- CdGeAl2O5 in P3m1: rev-vdW-DF2 (remark: doubtful) directional harmonic mean hole mass ⟨1/m_h*⟩⁻¹ 1.792 m_0
- cesium mercury aluminum telluride (CsHg₂AlTe₄) in I222, #23: PBEsol (remark: doubtful) directional harmonic mean hole mass ⟨1/m_h*⟩⁻¹ 0.882 m_0
- Rb3AsS4 in I-43m: r2SCAN+D3(BJ)-ATM directional harmonic mean hole mass ⟨1/m_h*⟩⁻¹ 1.857 m_0
- AsSeF in P21: r2SCAN+D3(BJ) directional harmonic mean hole mass ⟨1/m_h*⟩⁻¹ 0.914 m_0, VRH shear modulus G 12.89 GPa, VRH Young's modulus 30.93 GPa, Poisson's ratio (Hill) 0.200
- hafnium platinum selenide (Hf₃PtSe₈) in P1, #1, ordered variant in P1: r2SCAN+D3(BJ) directional harmonic mean hole mass ⟨1/m_h*⟩⁻¹ 0.442 m_0
- CsRb2PO4 in I-42m: r²SCAN (remark: doubtful: two programs disagree under PBEsol) directional harmonic mean hole mass ⟨1/m_h*⟩⁻¹ 4.474 m_0
- Ba2CoZnO2S2 in P3m1, +2.4% biaxial strain in the (0001) plane: PBEsol directional harmonic mean hole mass ⟨1/m_h*⟩⁻¹ 1.448 m_0, maximum site-projected spin moment 2.324 Bohr magnetons, E(ε) − E(0) 7.519 meV per atom, mean in-plane normal stress in the tension-positive convention 2.519 GPa
- silicon(IV) selenide (SiSe₂) in P2₁/c, #14: PBEsol directional harmonic mean hole mass ⟨1/m_h*⟩⁻¹ 1.084 m_0
- Br₂H₂OSZr₂ in Pm, #6: mTASK directional harmonic mean hole mass ⟨1/m_h*⟩⁻¹ 1.076 m_0, median energy of optical excitations 7.106 eV
- LaYO3 in Imma, -1% biaxial strain in the (100) plane: PBEsol (remark: doubtful) directional harmonic mean hole mass ⟨1/m_h*⟩⁻¹ 1.053 m_0
- Cd₂GeTe₄ in I-42m, #121: r²SCAN (remark: doubtful) directional harmonic mean hole mass ⟨1/m_h*⟩⁻¹ 0.328 m_0
- Cd3MgS3Se in Amm2: PBEsol directional harmonic mean hole mass ⟨1/m_h*⟩⁻¹ 0.309 m_0, median energy of optical excitations 5.481 eV
- Br₃IrTe₆ in R-3c, #167, uniaxial strain ∥ [0001]: +1.5%, transverse dimensions constant: r2SCAN+rVV10 directional harmonic mean hole mass ⟨1/m_h*⟩⁻¹ 0.655 m_0, E(ε) − E(0) 1.350 meV per atom, applied uniaxial stress (σ > 0 for tension) 0.972 GPa
- C₃H₂₀N₄Te₁₀ in Fmm2, #42: r2SCAN+rVV10 (remark: doubtful) directional harmonic mean hole mass ⟨1/m_h*⟩⁻¹ 1.436 m_0
- Ag₆AsO₈P in R3, #146, -4.5% equibiaxial strain in (10-10), other strain components zero: PBEsol (remark: doubtful) directional harmonic mean hole mass ⟨1/m_h*⟩⁻¹ 2.437 m_0
- ordered Sn₀.₁₂₅Ge₀.₁₂₅Si₀.₇₅ in I-4, #82, +2.4% (100) biaxial strain: r²SCAN directional harmonic mean hole mass ⟨1/m_h*⟩⁻¹ 0.168 m_0, E(ε) − E(0) 11.95 meV per atom, mean in-plane normal stress in the tension-positive convention 3.541 GPa
- yttrium orthotantalate (YTaO₄) in Cmc2₁, #36: revTPSS directional harmonic mean hole mass ⟨1/m_h*⟩⁻¹ 2.064 m_0
- C₂H₆Cl₅TaTe in Cmc2₁, #36: HSE06+D3(BJ) (remark: doubtful: the result may have an error that comes from the set-up or the analysis) directional harmonic mean hole mass ⟨1/m_h*⟩⁻¹ 1.997 m_0
- C₂₀H₂₀S₂ in P-1, #2, at 0.5 gigapascals: rVV10 (remark: doubtful: it relaxed to a cell whose proportions differ from the given one's by over 8%) directional harmonic mean hole mass ⟨1/m_h*⟩⁻¹ 3.026 m_0
- C₂H₇N₃S₂ in P-1, #2: r2SCAN+rVV10 (remark: doubtful) directional harmonic mean hole mass ⟨1/m_h*⟩⁻¹ 4.653 m_0
- karrooite (magnesium dititanate), +1.6% (010) biaxial strain: PBEsol (remark: doubtful) directional harmonic mean hole mass ⟨1/m_h*⟩⁻¹ 1.125 m_0
- BaH₄O₄P₂ in Ccce, #68, uniaxial strain ∥ [001]: +1%, transverse dimensions constant: rev-vdW-DF2 directional harmonic mean hole mass ⟨1/m_h*⟩⁻¹ 1.520 m_0, E(ε) − E(0) 0.048 meV per atom, applied uniaxial stress (σ > 0 for tension) 0.503 GPa
- strontium titanium platinum oxide (Sr₂TiPtO₆) in P4/mbm, #127: r²SCAN (remark: doubtful) directional harmonic mean hole mass ⟨1/m_h*⟩⁻¹ 1.687 m_0
- NaBaHgBi intermetallic in F-43m, #216, +1% (111) biaxial strain: PBEsol (remark: doubtful) directional harmonic mean hole mass ⟨1/m_h*⟩⁻¹ 0.181 m_0
- Al₂B₂P₃Sb in R3m, #160: r²SCAN directional harmonic mean hole mass ⟨1/m_h*⟩⁻¹ 0.294 m_0
- ordered Cd₀.₆Mg₀.₄Te in R3m, #160, +2.4% (0001) biaxial strain: LDA directional harmonic mean hole mass ⟨1/m_h*⟩⁻¹ 0.241 m_0
- B₃GaN₄ in Imm2, #44, at 8 gigapascals: r2SCAN+D4 directional harmonic mean hole mass ⟨1/m_h*⟩⁻¹ 0.761 m_0
- C₁₁H₁₂FIN₄O₃ in P1, #1, at 2 gigapascals: LDA directional harmonic mean hole mass ⟨1/m_h*⟩⁻¹ 1.904 m_0
- Ca3Ga3Si2SbO14 in P321, +1.5% biaxial strain in the (0001) plane: r²SCAN (remark: doubtful) directional harmonic mean hole mass ⟨1/m_h*⟩⁻¹ 4.034 m_0
- hafnium orthosilicate (HfSiO₄) in Cmmm, #65, +1.2% (010) biaxial strain: PBEsol directional harmonic mean hole mass ⟨1/m_h*⟩⁻¹ 1.639 m_0, E(ε) − E(0) 6.547 meV per atom, mean in-plane normal stress in the tension-positive convention 8.772 GPa
- Al₇AsSb₆ in I-4m2, #119: PBEsol directional harmonic mean hole mass ⟨1/m_h*⟩⁻¹ 0.186 m_0
- Mg₂O₆PSb in Cmcm, #63: r²SCAN directional harmonic mean hole mass ⟨1/m_h*⟩⁻¹ 2.440 m_0